Computed values

When the calcium-vacancy pair (Ca_La–V_O) in rhombohedral perovskite AlLaO3 (global-minimum configuration found for each charge state) is calculated with HSE06 (remark: rough, as the host's stress is far from linear; the pair may not be bound; the supercell may bias an open shell's anisotropy; its two charges lie on unlike sites or axes; not checked against measurements), the transition level above the valence band top at a hydrostatic volume change of -1.5% (0/-1) is 4.131 eV, the transition level above the valence band top at a hydrostatic volume change of +1.5% (0/-1) is 4.140 eV, the transition level above the valence band top at +2% biaxial strain in the (001) plane (0/-1) is 4.087 eV, the transition level above the valence band top at -1% strain under uniaxial stress along [100] in the most favourable orientation (0/-1) is 4.048 eV and the transition level above the valence band top at +1% strain under uniaxial stress along [100] in the most favourable orientation (0/-1) is 4.090 eV. We ran HSE06 on bismuth at the gallium position (Bi_Ga) in zinc blende GaAs (global-minimum configuration found for each charge state) and found that its transition level above the valence band top at a hydrostatic volume change of -1.5% (+1/0) is 0.756 eV, its transition level above the valence band top at a hydrostatic volume change of +1.5% (+1/0) is 0.728 eV, its transition level above the valence band top at -2% biaxial strain in the (001) plane (+1/0) is 0.673 eV, its transition level above the valence band top at +2% biaxial strain in the (001) plane (+1/0) is 0.576 eV, its transition level above the valence band top at -1% strain under uniaxial stress along [110] (+1/0) is 0.685 eV and its transition level above the valence band top at +1% strain under uniaxial stress along [110] (+1/0) is 0.700 eV.